Simulation summary

Task: estimate the r²SCAN result for Pu$_{3}$ScCs$_{2}$O$_{12}$ in #166.
Answer: magnetisation 0.11 T